First-principles data

With the Boltzmann equation for a metal (r2SCAN, scaled by Ziman's formula, with PBEsol's spin-orbit correction), we obtain for IrLaGe3 (I4mm) a phonon-limited resistivity at 77 K by Ziman's formula in r2SCAN, with any correction for spin-orbit coupling of 4.68 μΩ cm.